DFT results

triclinic C18H22N4O4 (space group No. 2)
functional: HSE06 hybrid DFT
computed smallest direct gap: 3.21 eV
computed band gap with SOC: 3.20 eV

tetragonal RbICl4 (space group No. 140)
functional: HSE06 hybrid DFT
computed smallest direct gap: 3.51 eV
computed band gap with SOC: 3.37 eV
computed SOC-corrected minimum direct gap: 3.41 eV

monoclinic HfTl2I2Br4 (space group No. 12)
functional: HSE06 hybrid DFT
computed smallest direct gap: 3.58 eV
computed band gap with SOC: 3.34 eV
computed SOC-corrected minimum direct gap: 3.43 eV

tetragonal EuSiN2 (space group No. 122)
functional: r2SCAN meta-GGA
computed smallest direct gap: 0.91 eV

CsAgV2Cl8 (space group P-3)
functional: HSE06 hybrid DFT
computed smallest direct gap: 3.26 eV

hexagonal MnLa4OS6 (space group No. 186)
functional: HSE06 hybrid DFT
computed smallest direct gap: 3.30 eV

monoclinic C6H5Cu2N5 (space group No. 14)
functional: HSE06 hybrid DFT
computed smallest direct gap: 3.01 eV
computed band gap with SOC: 2.99 eV

NaSr3TaO6 (space group R-3c)
functional: HSE06 hybrid DFT
computed smallest direct gap: 5.47 eV
computed band gap with SOC: 5.46 eV
computed SOC-corrected minimum direct gap: 5.46 eV

orthorhombic Sr3O6P (space group No. 36)
functional: HSE06 hybrid DFT
computed smallest direct gap: 2.52 eV

monoclinic In2TlLiI4 (space group No. 10)
functional: HSE06 hybrid DFT
computed smallest direct gap: 1.75 eV
computed band gap with SOC: 1.44 eV
computed SOC-corrected minimum direct gap: 1.58 eV

monoclinic Cr2Na2SbS6 (space group No. 12)
functional: HSE06 hybrid DFT
computed smallest direct gap: 2.10 eV
computed band gap with SOC: 0.63 eV

NaAgZn2F6 (space group C2/c)
functional: HSE06 hybrid DFT
computed smallest direct gap: 4.29 eV
computed band gap with SOC: 4.16 eV

triclinic C19H14IN (space group No. 2)
functional: HSE06 hybrid DFT
computed smallest direct gap: 3.02 eV
computed band gap with SOC: 3.02 eV
computed SOC-corrected minimum direct gap: 3.02 eV

cubic VMgO2 (space group No. 227)
functional: r²SCAN+U
computed smallest direct gap: 2.35 eV

triclinic ScKHBP2O9 (space group No. 2)
functional: HSE06 hybrid DFT
computed smallest direct gap: 7.13 eV
computed band gap with SOC: 7.11 eV

monoclinic RhLuF7 (space group No. 4)
functional: r2SCAN meta-GGA
computed smallest direct gap: 0.52 eV